First-principles data

We ran r²SCAN on BaAgZnF6 (space group C2) and found that its Θ_CW is 1.5 K.
When Ag2GeF7 (space group C2/c) is calculated with r²SCAN, the Θ_CW is 365 K.